DFT results

Task: estimate the r²SCAN+rVV10 result for Mg2PdO4 [P4122].
Answer: modulus of elasticity in shear 65 GPa and tensile modulus 171 GPa

Q: What does r²SCAN give for Li₂Mg₂Hf₃N₆ [R-3m, No. 166]?
A: The modulus of elasticity in shear is 137 GPa and the tensile modulus is 325 GPa.

Q: What does r²SCAN+rVV10 give for caesium potassium antimonide [Fm-3m, No. 225]?
A: The modulus of elasticity in shear is 11 GPa and the tensile modulus is 27 GPa.

Task: estimate the PBEsol result for Zr₄C₃As [P6₃/mmc, No. 194].
Answer: modulus of elasticity in shear 125 GPa and tensile modulus 310 GPa

Q: What does r²SCAN give for Li₂Sr₄(O₂)₅ [P2₁/c, No. 14]?
A: The modulus of elasticity in shear is 27 GPa and the tensile modulus is 71 GPa.

Task: estimate the r²SCAN+rVV10 result for orthorhombic iridium monosilicide.
Answer: modulus of elasticity in shear 100 GPa and tensile modulus 264 GPa

Task: estimate the r²SCAN+rVV10 result for Na₆Ba₂SrTe₆ [R-3, No. 148].
Answer: modulus of elasticity in shear 15 GPa and tensile modulus 37 GPa

Task: estimate the r²SCAN result for PbBi₂Ta₂O₉ [Cmc2₁, No. 36].
Answer: modulus of elasticity in shear 59 GPa and tensile modulus 142 GPa

Q: What does r²SCAN+rVV10 give for Na₈As₂S [C2/m, No. 12]?
A: The modulus of elasticity in shear is 16 GPa and the tensile modulus is 40 GPa.

Q: What does r²SCAN+rVV10 give for Ge5O(AsO4)6 [R-3]?
A: The modulus of elasticity in shear is 44 GPa and the tensile modulus is 107 GPa.

Task: estimate the r²SCAN result for KSr₇Al₄Nb₄O₂₄ [P-43m, No. 215].
Answer: modulus of elasticity in shear 111 GPa and tensile modulus 276 GPa

Task: estimate the r²SCAN+U+rVV10 result for titanium oxynitrate [C2/c, No. 15].
Answer: modulus of elasticity in shear 6 GPa and tensile modulus 15 GPa

Q: What does r²SCAN+rVV10 give for Cu₁₂Cd₆Sn₅MoTe₁₈Se₅Br [P1, No. 1]?
A: The modulus of elasticity in shear is 17 GPa and the tensile modulus is 47 GPa.

Task: estimate the r²SCAN result for delafossite AuAlO₂ [R-3m, No. 166].
Answer: modulus of elasticity in shear 77 GPa and tensile modulus 205 GPa

Q: What does r²SCAN+rVV10 give for Ta₅Mo₃AsSe₁₅ [Cm, No. 8]?
A: The modulus of elasticity in shear is 31 GPa and the tensile modulus is 76 GPa.

Task: estimate the r²SCAN result for K2NiF4-type dibarium stannate.
Answer: modulus of elasticity in shear 56 GPa and tensile modulus 143 GPa

Q: What does PBEsol give for Ta₇MoN₈ [P-6m2, No. 187]?
A: The modulus of elasticity in shear is 252 GPa and the tensile modulus is 615 GPa.

Q: What does PBEsol give for KSiTe₂ [P-42₁c, No. 114]?
A: The modulus of elasticity in shear is 5 GPa and the tensile modulus is 12 GPa.

Q: What does r²SCAN+U give for Sr₈MgV₃O₁₆ [C2/m, No. 12]?
A: The modulus of elasticity in shear is 76 GPa and the tensile modulus is 189 GPa.

Q: What does r²SCAN+D4 give for SbAsOSeS [P2₁/c, No. 14]?
A: The modulus of elasticity in shear is 13 GPa and the tensile modulus is 32 GPa.

Task: estimate the r²SCAN+rVV10 result for sodium triborate [Pna2₁, No. 33].
Answer: modulus of elasticity in shear 37 GPa and tensile modulus 96 GPa

Q: What does r²SCAN give for ZrTa₅C₆ [C2/m, No. 12]?
A: The modulus of elasticity in shear is 223 GPa and the tensile modulus is 543 GPa.

Q: What does r²SCAN+rVV10 give for CsBe4As3 [P4/mmm]?
A: The modulus of elasticity in shear is 40 GPa and the tensile modulus is 95 GPa.

Q: What does r²SCAN give for TiTa4C5 [I4/m]?
A: The modulus of elasticity in shear is 231 GPa and the tensile modulus is 561 GPa.